PbBiFeTiO$_{6}$ (R3) by r2SCAN+U, with HSE06's ε∞ => largest longitudinal piezoelectric voltage coefficient 114.7 mV m/N, largest coupling of a longitudinal thickness vibration 41.9 %, largest coupling of a shear thickness vibration 92.5 %
MgNiP2O7 (P21) by r2SCAN+U, with HSE06's ε∞ => largest longitudinal piezoelectric voltage coefficient 73.3 mV m/N, largest coupling of a longitudinal thickness vibration 2.3 %, largest coupling of a shear thickness vibration 3.2 %, largest harvesting figure e31,f²/ε 2.3 GPa
MgMnS$_{2}$ (Pmn2$_{1}$) by r2SCAN+rVV10, with HSE06's ε∞ => largest longitudinal piezoelectric voltage coefficient 96.0 mV m/N, largest coupling of a longitudinal thickness vibration 0.2 %, largest coupling of a shear thickness vibration 0.9 %, largest harvesting figure e31,f²/ε 0.6 GPa
chromium oxide hydroxide (CrO(OH)) (Pmn2$_{1}$) by r2SCAN+U, with HSE06's ε∞ => largest longitudinal piezoelectric voltage coefficient 23.2 mV m/N, largest coupling of a longitudinal thickness vibration 2.1 %, largest coupling of a shear thickness vibration 1.4 %, largest harvesting figure e31,f²/ε 3.8 GPa